First-principles data

When neutral Va_{Ta} (site 2 of 3) in Ta₆AlSiC₄ [P-6m2] (48 atoms per supercell, pure elements as reference) is calculated with PBEsol, the E_form is 3.58 eV. We ran LDA on a (110)-oriented surface of Co₂GaAl [P4/mmm] (film thickness 8.1 Å) and found that its work function is 5.09 eV.